Computed values

[r2SCAN+rVV10 with HSE06 band edges] orthorhombic PbBr2 (101) covered by δ-ZnCl2 (110): valence band offset ΔEv (positive if lower in PbBr2) = -1.07 eV, conduction band offset ΔEc (positive if lower in PbBr2) = 0.980 eV